DFT results

| compound | space group | theory | static ε_r |
|---|---|---|---|
| lutetium cadmium fluoride (LuCdF5) | R-3 | PBE0 | 13 |
| lutetium pyrosilicate | P-31m | r2SCAN0 | 7 |
| CuSi2P3 | Cc | DFT-r2SCAN | 14 |
| LaLuTi2O5S2 | I4mm | DFT-r2SCAN | 50 |
| LiBaMgGaS4 | I-4 | DFT-r2SCAN | 9 |
| LaDyTi2O5S2 | I4mm | DFT-r2SCAN | 58 |
| Cu2Ti3Nb2O12 | P21/c | DFT-HSE06 | 20 |
| BaTiOF4 | C2 | r2SCANh | 10 |
| GeSiB2As4O13 | P1 | DFT-HSE06 | 4 |
| Ba6Sr4Mg2Ga2OsTa2W3O30 | Immm | r2SCAN+U | 31 |
| Na3LiMg4Al2(PO4)6 | C2 | DFT-r2SCAN | 14 |
| gallium vanadate | P2/c | HSEsol | 7 |